slab model of the monoclinic Hf0.5Zr0.5O2 (010) surface (P21/c, free-standing, 6 cation layers), Hf and Zr in alternate planes, at +1.5% biaxial strain, bare
functional: PBEsol on r²SCAN+rVV10 geometries
remark: not checked against measurements
surface energy (mean of both faces, relative to the equally strained crystal): 1.47 J/m²
energy relative to the bulk monoclinic (P21/c) phase without strain: 430.4 meV per cation
energy of the equally strained crystal that it was cut from relative to the bulk monoclinic (P21/c) phase without strain: 11.8 meV per cation
magnitude of the difference between its faces' vacuum levels: 0.01 eV

a free-standing (101) film of 12 cation layers cut from polar orthorhombic (Pca21) HfO2, polar axis c, with 3 H2O taken up on each face and 1 × (H⁺ taken off on the positive face and H⁺ added on the negative face) per 36 Å² cell
functional: r²SCAN on r²SCAN+rVV10 geometries
remark: not checked against measurements
surface energy (mean of both faces, relative to the crystal and free H2O at 0 K): -0.15 J/m²
energy relative to the bulk monoclinic (P21/c) phase and free H2O at 0 K: 33.7 meV per cation
energy of the crystal that it was cut from relative to the bulk monoclinic (P21/c) phase: 61.7 meV per cation
energy change from the bare film (per cell, taking up H2O, negative if favorable): -10.817 eV

a free-standing (110) film of 4 cation layers cut from non-polar orthorhombic (Pbcn) ZrO2, indexed on a 5.0 × 5.6 × 5.2 Å cell, with 2 H2O taken up on each face per 39 Å² cell
functional: LDA on r²SCAN+rVV10 geometries
remark: the same calculation in r2SCAN+rVV10 missed its lab check; the Pbcn crystal isn't quite a minimum; it may have no barrier to the lower form; only metastable
surface energy (mean of both faces, relative to the crystal and free H2O at 0 K): -0.17 J/m²
energy change from the bare film (per H2O taken up, negative if favorable): -1.983 eV